Calculated properties

At the PET-OMAD-S+D3(BJ) (machine-learned potential) level, a sheet of ordered Hf0.5Zr0.5SSe (Cm) (2 layers) shows a cleavage energy E_cl of 0.74 J m⁻².